Calculated properties

With DFT (r2SCAN), we obtain for InAl₃As₃Sb (R3m, No. 160) a mean electron mass of 0.10 m_e.
Calculations on InAlGaSe₃ (Cm, No. 8) with r2SCAN+D3(BJ) yield a mean electron mass of 0.29 m_e.
With DFT (r2SCAN), we obtain for BeZn₃S₄ (I4̄2m, No. 121) a mean electron mass of 0.24 m_e.
With DFT (r2SCAN), we obtain for InGaAlP₃ (Cc, No. 9) (remark: doubtful) a mean electron mass of 0.37 m_e.
Calculations on Cs₂Rb₂HgBi₂ (R3̄m, No. 166) with DFT (PBEsol) yield a mean electron mass of 0.23 m_e.
Calculations on Zr2Pt3Se10 (C2/m) with rVV10 (remark: doubtful: the gap is so narrow that the bands may be inverted) yield a mean electron mass of 0.59 m_e.
Calculations on Sc₅CuS₈ (F4̄3m, No. 216) with hybrid DFT (HSE06) yield a mean electron mass of 0.57 m_e.
With DFT-LDA, we obtain for Zn₄Cd₆SeSTe₈ (P1, No. 1) a mean electron mass of 0.06 m_e.
With vdW-DF-cx, we obtain for Zn₃AsPO₈ (P1, No. 1) a mean electron mass of 0.39 m_e.
Calculations on an ultrathin sheet of SnTeS₄ (C2/m, No. 12) (2 layers) with r2SCAN+D3(BJ) (remark: doubtful) yield a mean electron mass of 0.43 m_e.
With DFT (r2SCAN), we obtain for Mg₃Zn₃SeO₅ (R32, No. 155) a mean electron mass of 0.22 m_e.
With DFT-LDA, we obtain for CaGaBSnO6 (R3) a mean electron mass of 0.45 m_e.
Calculations on Sr₃CaS₄ (P4/mmm, No. 123) with AM05 (remark: doubtful) yield a mean electron mass of 0.40 m_e.
Calculations on SrAsH (P2₁/m, No. 11) with DFT (PBEsol) yield a mean electron mass of 0.38 m_e.
With hybrid DFT (HSE06), we obtain for Mo₄S₂Te₃Se₃ (Pm, No. 6) a mean electron mass of 0.61 m_e.
With DFT (r2SCAN), we obtain for Rb₅K₃Th₂Se₈ (P1, No. 1) a mean electron mass of 0.53 m_e.
Calculations on Sn3SiS4Te4 (P1) with LAK yield a mean electron mass of 0.58 m_e.
Calculations on KSnFBr2 (P21/m) with vdW-DF2 yield a mean electron mass of 0.55 m_e.
Calculations on SrMgZn₂F₈ (Cmmm, No. 65) with WC yield a mean electron mass of 0.50 m_e.
With HISS, we obtain for a sheet of CdMn2Br6 (P-31m) (1 layer) (remark: doubtful) a mean electron mass of 0.46 m_e.
With DFT (PBEsol), we obtain for MgZnSi₂P₄ (I4̄, No. 82) a mean electron mass of 0.33 m_e.
With HISS, we obtain for LiLuSeS (P1) (remark: doubtful) a mean electron mass of 0.40 m_e.
Calculations on CsRbCa₂H₆ (Fm3̄m, No. 225) with HSEsol yield a mean electron mass of 0.45 m_e.
With r2SCAN+SOC, we obtain for PbCd₂ZnSe₄ (Cm, No. 8) a mean electron mass of 0.20 m_e.